When a (101)-oriented Al$_8$Mn$_4$La surface in I4/mmm (outermost layer LaMn$_2$Al$_2$, subsurface Al and, on the other side, outermost layer Al, subsurface Al and Mn$_2$Al$_2$) is calculated with r2SCAN meta-GGA, the average surface energy of the two slab faces is 1.51 J/m^2 and the half the trace of the mean surface stress tensor (tensile positive) is 0.4 N/m.
We ran r2SCAN meta-GGA on a (111)-oriented Ga$_2$CuZr surface in P4/mmm (outermost layer Ga2CuZr, subsurface Ga2CuZr) and found that its surface energy per unit area is 1.68 J/m^2.